Formula	Symmetry	Theory	Result
CaGa₄Ir₄La	P4/mmm	r2SCAN	magnitude of the La quadrupole coupling constant 101 MHz; highest pure quadrupole resonance frequency of lanthanum 21.6 MHz
OsTaZr	Imma	r2SCAN	magnitude of the Ta quadrupole coupling constant 1154 MHz; highest pure quadrupole resonance frequency of tantalum 226 MHz